First-principles data

| crystal | symmetry | case | method | theoretical band-gap energy [eV] |
|---|---|---|---|---|
| Ni₂AgAl₃(112̄0) slab | No. 156 | 5.6 Å film | HSE | 0.00 |